Simulation summary

Task: estimate the ensemble Monte Carlo (on r2SCAN's valleys corrected by HSE06) result for CuAu-ordered copper thiogallate (P-4m2).
Answer: electron drift velocity at 100 kV/cm 1.28 10⁷ cm/s

Q: What does r2SCAN+rVV10 give for Sr3SnI2 (C2/m) (temperature: 300)?
A: The r2SCAN BTE lattice thermal conductivity along c at 300 K is 0.54 W/m-K.